Q: What does r2SCAN give for Cu2SnTe3 (Imm2) (+0.5% biaxial strain in the (010) plane)?
A: The electronic DOS in a window of about ±0.2 eV centered on the Fermi energy is 0.099 states/eV per atom, the strain energy is 0.444 meV per atom and the ⟨σ∥⟩ (tension positive) is 0.488 GPa.

Task: estimate the vdW-DF-C09 result for VS3 (Cmcm) (on the lattice of NbS3).
Answer: electronic DOS in a window of about ±0.2 eV centered on the Fermi energy 0.565 states/eV per atom, spin polarisation near the Fermi level 70.66 % and maximum atom-resolved spin moment 1.018 μB

Task: estimate the LDA result for MoNbW₆Ta₂ (Amm2).
Answer: electronic DOS in a window of about ±0.2 eV centered on the Fermi energy 0.437 states/eV per atom

Q: What does WC give for MnW₂Ti (P4/nmm) (under biaxial strain of +2.4% in the (001) plane)?
A: The electronic DOS in a window of about ±0.2 eV centered on the Fermi energy is 0.568 states/eV per atom, the strain energy is 21.72 meV per atom and the ⟨σ∥⟩ (tension positive) is 10.29 GPa.